Computed values

crystal, case, theory, remark, mean electrostatic potential at layer 2's atoms minus layer 1's (from the bottom) [mV], mean electrostatic potential at layer 3's atoms minus layer 2's (from the bottom) [mV], mean electrostatic potential at layer 4's atoms minus layer 3's (from the bottom) [mV]
4-layer GaSe with AbbA BccB CaaC AccA stacking, "sites lettered from the bottom, anions in capitals", HSE06 on r2SCAN+rVV10 geometries, not checked against measurements, -7.4, -16.0, -8.2